* La4SeS3O4 [#8]: r2SCAN meta-GGA (remark: doubtful: it includes the strain energy of another functional's geometry) mixing enthalpy with respect to Cmce LaSO and Cmce LaSeO 3.551 meV per atom
* La2SeSO2 [#36]: DFT (PBEsol) mixing enthalpy with respect to Cmce LaSO and Cmce LaSeO 3.501 meV per atom